Computed values

| Crystal | Space group | System | Theory | Remark | Substitution energy [eV] |
|---|---|---|---|---|---|
| tetragonal BiAgRb₂Cl₆ | I4/m, No. 87 | O_Cl (4-fold site), 1-in-18 replacement | DFT-LDA | - | 1.2 |
| monoclinic Ba₅Sb₄ | P2₁/c, No. 14 | Ra_Ba (site 1 of 3), 1-in-20 replacement | HSE06 hybrid DFT | doubtful: it includes the strain energy of another functional's geometry | 0.4 |
| Zn4SSeTe2 | R3m | Cl substituting for Se (site 2 of 2), 1 in 6 | HSE06 hybrid DFT | - | 1.5 |
| stannite-type SnZnCu₂Se₄ | - | Ga_Cu, 1-in-10 replacement | optPBE-vdW | doubtful | 0.0 |
| cubic Mo₂Ti | Fd3̄m, No. 227 | Mn_Mo, 1-in-16 replacement | HSE06 hybrid DFT | - | 1.7 |
| kesterite Cu2ZnGeS4 | I-4 | Mn substituting for Zn, 1 in 5 | HSE06 hybrid DFT | - | -0.4 |
| arsenopyrite-type IrN₂ | - | Si_Ir, 1-in-12 replacement | HSE06 hybrid DFT | doubtful: it includes the strain energy of another functional's geometry | -1.1 |
| cubic AlTa₆Ge | Pm3̄, No. 200 | In_Ge, 1-in-4 replacement | DFT (PBEsol) | - | 1.1 |